Simulation summary

## ordered In$_{0.75}$Al$_{0.25}$P$_{0.25}$As$_{0.75}$ (P3m1, trigonal)
PBE+D3 results
volume: 26.9 Å³ per atom

## boron thiophosphate (I222, orthorhombic), +1.2% biaxial strain parallel to (001)
CHGNet 0.3.0+D3(BJ) (machine-learned potential) results
remark: doubtful: it relaxed to a cell whose proportions differ from the given one's by over 8%; without LO-TO splitting
highest zone-center phonon: 443 cm⁻¹

## Pt$_2$Se$_4$TaTe$_2$ (C2/m, monoclinic)
PBEsol results
formation energy: -0.32 eV per atom

## WTeMoO9 (P2/m)
PET-OMat-S (machine-learned potential) results
volume: 15.2 Å³ per atom

## Al$_3$Co$_2$Ni$_2$ (R$\bar{3}$m, rhombohedral)
PBEsol results
volume: 12.1 Å³ per atom

## gallia (R$\bar{3}$, rhombohedral)
PBEsol results
elastic constant C33: 251.8 GPa
elastic constant C44: 61.78 GPa
Poisson's ratio (Hill average): 0.288
longitudinal speed of sound in a polycrystal: 6.898 km/s
transverse speed of sound in a polycrystal: 3.763 km/s
elastic Debye temperature: 576.6 K
lab value: Ga2O3 (C2/m): Debye temperature 738 K; Ga2O3 (β, C2/m): Poisson's ratio 0.295 (single crystal)

## CuHgNaTe$_2$ (P$\bar{4}$m2, tetragonal)
PET-MAD-S 1.6 (machine-learned potential) results
remark: without LO-TO splitting
highest zone-center phonon: 223 cm⁻¹

## tungsten diarsenide (C2/m, monoclinic)
AM05 results
volume: 16.5 Å³ per atom